| Crystal | Space group | Case | Theory | Elastic tensor component C33 [GPa] | Elastic tensor component C44 [GPa] | ν_VRH |
|---|---|---|---|---|---|---|
| ScPt2Zn2 | P4/mmm | on the lattice of LaPt2Zn2 | DFT (PBEsol) | 214.0 | 3.50 | 0.416 |